{"formula": "HfF4(100)", "case": "reaction Hf(hfac)* + F* + Hhfac(g) → Hf(hfac)2* + HF(g) at a top Hf atom (originally bonded to 6 F), cell area 1.52 nm²", "xc": "ωB97M-V//r2SCAN+rVV10", "remark": "not checked against measurements; a state may be metastable; crowded by its periodic images", "reaction energy of ligand uptake [eV]": -0.16}